First-principles data

MS1 predicts that neutral V_Te (next to 3 Bi and 3 Sb) in trigonal BiSb₂Te₃ in P-3m1 (48-site supercell) has a calculated electronic gap between occupied and empty levels of 0.000 eV.